{"formula": "(100) AuCoBaP surface", "sg": "P4/nmm, tetragonal", "case": "d_slab = 3.8 Å", "xc": "DFT-PBEsol", "net magnetization [μB/atom]": 0.00}
{"formula": "(100) CoSi surface", "sg": "Pnma, orthorhombic", "case": "d_slab = 5.3 Å", "xc": "DFT (LDA)", "net magnetization [μB/atom]": 0.37}
{"formula": "FeCo2", "sg": "P-3m1", "case": "(11-20) surface, 7.9 Å film", "xc": "DFT (LDA)", "net magnetization [μB/atom]": 2.03}
{"formula": "PdMnTe2", "sg": "R3m, rhombohedral", "xc": "rVV10", "net magnetization [μB/atom]": 0.89}